Simulation summary

Task: estimate the r2SCAN+rVV10 with HSE06 band edges result for a hexagonal Co(0001) contact to cubic BAs(111)B (remark: this method failed a lab check: a barrier's change between two metals on one substrate).
Answer: electron barrier 1.09 eV and hole barrier 0.666 eV

Task: estimate the r²SCAN result for a Mg/BeTe(001) Schottky contact.
Answer: interface energy -0.505 J/m²

Q: What does r²SCAN give for a V5B6(111) slab (Amm2, #38)?
A: The surface energy is 3.34 J/m².

Task: estimate the HSE06 + SOC result for the In0.5Ga0.5Sb–In0.25Al0.75Sb heterointerface grown on In0.25Al0.75Sb(001).
Answer: electron barrier from the first layer into the second 0.771 eV, hole barrier from the first layer into the second 0.376 eV, theoretical first layer's gap 0.271 eV and theoretical second layer's gap 1.42 eV

Task: estimate the r2SCAN+rVV10 result for Fm-3m Pt(100) on Fm-3m CaF2(111).
Answer: shortest distance across 2.40 Å and interface dipole 0.939 eV

Task: estimate the r²SCAN result for a Hf6NiAlSb(10-10) slab (P-62c, #190) (no spin).
Answer: work function 4.02 eV

Q: What does r2SCAN+rVV10 give for the bcc Mo(110)/fluorite CaF2(111) interface, coincidence cell 3 (remark: this method failed a lab check: work of separation)?
A: The work of separation is 0.549 J/m².

Task: estimate the r2SCAN+rVV10 result for Ag(111) on Ta-ended Ta2N(10−11) (ε-Fe2N structure).
Answer: work of separation 3.01 J/m², work of adhesion (at most twice the metal's surface energy) 2.48 J/m², contact angle 0 degrees and spacing 1.84 Å